hfac⁻ formation by DEA to gaseous SiCl3(1,1,1,5,5,5-hexafluoropentane-2,4-dionato), with SiCl3 as the neutral co-fragment, hfac: hexafluoroacetylacetonato
functional: B2GP-PLYP-D3(BJ)//ωB97X-D3(BJ)
remark: not checked against measurements
reaction threshold energy from thermochemistry at 0 K: 0.19 eV

the gas-phase dissociative ionization e⁻ + LaCp2(SiH3) → LaCp2 + SiH3⁺ + 2 e⁻
functional: B2GP-PLYP-D3(BJ)//ωB97X-D3(BJ)
remark: not checked against measurements
reaction threshold energy from thermochemistry at 0 K: 10.65 eV

gas-phase dissociative ionization e⁻ + BMe2(dmp) → BMe2 + dmp⁺ (rearranged) + 2 e⁻, dmp: 3-dimethylaminopropyl
functional: B2GP-PLYP-D3(BJ)//ωB97X-D3(BJ)
remark: not checked against measurements
reaction threshold energy from thermochemistry at 0 K: 9.72 eV

gas-phase dissociative electron attachment e⁻ + ScPhCl2 → ScCl2⁻ + Ph
functional: PBE0-D3(BJ)//ωB97X-D3(BJ)
remark: not checked against measurements
reaction threshold energy from thermochemistry at 0 K: 1.95 eV

the gas-phase dissociative electron attachment e⁻ + Te(NH2)(NEt2) → Te(NEt2)⁻ + NH2
functional: PBE0-D3(BJ)//ωB97X-D3(BJ)
remark: not checked against measurements
reaction threshold energy from thermochemistry at 0 K: 0.53 eV

gas-phase dissociative electron attachment e⁻ + Mg(OH)(acac) → Mg(OH) + acac⁻, acac: acetylacetonato
functional: PBE0-D3(BJ)//ωB97X-D3(BJ)
remark: not checked against measurements
reaction threshold energy from thermochemistry at 0 K: 2.32 eV

gas-phase dissociative ionization e⁻ + As(NEt2)2(OH) → As(NEt2)2 + OH⁺ + 2 e⁻
functional: PBE0-D3(BJ)//ωB97X-D3(BJ)
remark: not checked against measurements
reaction threshold energy from thermochemistry at 0 K: 16.43 eV

gas-phase dissociative electron attachment e⁻ + LaCl2(OtBu) → LaCl2 + OtBu⁻
functional: CCSD(T)//ωB97X-D3(BJ)
remark: not checked against measurements
reaction threshold energy from thermochemistry at 0 K: 3.34 eV

gas-phase dissociative electron attachment e⁻ + Zr(OMe)3(OSiMe3) → Zr(OMe)2(OSiMe3)⁻ + OCH3
functional: r2SCAN-D4//ωB97X-D3(BJ)
remark: not checked against measurements
reaction threshold energy from thermochemistry at 0 K: 4.38 eV

gas-phase dissociative ionization e⁻ + CrO2(OiPr)2 → CrO2(OiPr)⁺ (rearranged) + OiPr + 2 e⁻
functional: B2GP-PLYP-D3(BJ)//ωB97X-D3(BJ)
remark: not checked against measurements
reaction threshold energy from thermochemistry at 0 K: 11.60 eV

the gas-phase ion-pair formation e⁻ + TeCl(OtBu) → Te(OtBu)⁺ + Cl⁻ + e⁻
functional: B2GP-PLYP-D3(BJ)//ωB97X-D3(BJ)
remark: not checked against measurements
reaction threshold energy from thermochemistry at 0 K: 7.01 eV

the gas-phase dissociative electron attachment e⁻ + Te(OH)(OtBu) → Te(OtBu) + OH⁻
functional: PBE0-D3(BJ)//ωB97X-D3(BJ)
remark: not checked against measurements
reaction threshold energy from thermochemistry at 0 K: 1.19 eV